Calculated properties

## V_N near the Si3N4/GaN interface on the polar faces of GaN, 5.3 Å into amorphous Si3N4 from interface 2 (N face, (000-1), of GaN), site bonded to 3 Si
HSE06 results
remark: one site in one model; includes a wider rearrangement of the stack; the defect moves or rebonds away from this site; this method missed its lab check; includes rebonding
defect transition level above the valence band of GaN for charge 0 → +1, without lattice relaxation after the transition: 0.98 eV
reorganization energy in the final charge state, q = 0 → +1: 1.16 eV
total mass-weighted displacement, +1/0: 17.0 amu^½ Å

## N vacancy near the interface of pseudomorphic Al0.25Ga0.75N on GaN(0001), GaN side of interface 2, the N-face (000-1) of GaN facing Al0.25Ga0.75N, 0.9 Å in, 1 Al and 3 Ga neighbours
HSE06 results
remark: one site in one model; a metastable level; this method missed its lab check
defect transition level above the valence band of GaN for charge +2 → +1, without lattice relaxation after the transition: 1.42 eV
reorganization energy in the final charge state, q = +2 → +1: 0.98 eV
defect transition level above the valence band of GaN for charge +1 → +2, without lattice relaxation after the transition: -0.35 eV
reorganization energy in the final charge state, q = +1 → +2: 0.79 eV
total mass-weighted displacement, +2/+1: 3.4 amu^½ Å